Computed values

| Formula | Symmetry | Theory | Mean atomic volume [Å³ per atom] |
|---|---|---|---|
| Ag₂Cu₇ | Immm | HSEsol | 12.8 |